DFT results

HSEsol run on Cu3Au-type CrPt3, Mg replacing Cr, site fraction 1/8 finished: highest spin magnetic moment among all atomic sites = 3.365 μB
vdW-DF2 run on Ti3Pt2Ga in P4/mmm, Ge substituting for Ga, 1 in 4 (remark: doubtful: it includes the strain energy of another functional's geometry) finished: ΔE_sub = 0.12 eV